Computed values

DFT (r2SCAN) run on Na2Er2B2TeO10 (space group P21/c) finished: density = 5.71 g/cm³, energy above competing phases = -19 meV/atom
DFT (r2SCAN) run on Y3Mg2Cu3 (space group Cmcm) (remark: the magnetic order is undecided) finished: net magnetic moment = 0.06 μB/atom